DFT results

* intermetallic ZrCuAl₂ in P4/mmm, V(Cu)× defect, simulation box of 32 atoms: r2SCAN average outward displacement of the defect's nearest neighbors 0.020 Å, largest atomic shift in the host crystal 0.053 Å
* intermetallic Mg₂Zr₂PdPt₃ in Imm2: SevenNet-l3i5 (machine-learned potential) cell volume per atom 18 Å³ per atom
* (112̄0)-oriented intermetallic CoNiCu₂ surface in R3̄m, d_slab = 7.4 Å: optB88-vdW magnetization M 0.5 μB/atom
* (110)-oriented intermetallic Y₃Ag₂Al surface in P4/mmm, d_slab = 5.0 Å: PBEsol calculated band-gap energy 0.0 eV
* Na₂KCsTeSe in Pm: r2SCAN cell volume per atom 35 Å³ per atom
* BaSr2Mg2In2 in R-3m, (11-20) surface, 5.2 Å film: r2SCAN surface energy γ 0.5 J/m²
* Mg2ZrTiNi4Bi4 in I-4: PET-OMat-S (machine-learned potential) bulk modulus B 91 GPa
* In3Se4 in R-3m, sheet, 2 layers: PBEsol+D3(BJ) near-Fermi-level density of states (DOS, window half-width ≈ 0.2 eV) 0.176 states/eV per atom
* (100)-oriented AlNiNO surface in P4/nmm, d_slab = 5.3 Å: HSE06 magnetization M 0.2 μB/atom
* InGaSe₂ (indium gallium selenide) in P6̄m2, In(Se)× defect (site 1 of 4), simulation box of 48 atoms: HSE06+D3(BJ) calculated energy gap between occupied and unoccupied states 0.000 eV, largest atomic spin magnetic moment 0.082 Bohr magnetons
* K₂TlBr₃ (potassium thallium bromide) in Immm, (001) facet, d_slab = 13.9 Å: r2SCAN surface energy γ 0.3 J/m²
* (112̄0)-oriented In₅N₄P surface in R3m, d_slab = 3.6 Å: HSE12 (remark: doubtful: it includes the strain energy of another functional's geometry) surface energy γ 0.8 J/m²